Simulation summary

Sr4IrZn3 [Pmm2] by r²SCAN => total magnetic moment per atom 0.00 Bohr magnetons per atom
Mg3O(OH)4 [P-3m1] by r²SCAN+rVV10 => total magnetic moment per atom 0.00 Bohr magnetons per atom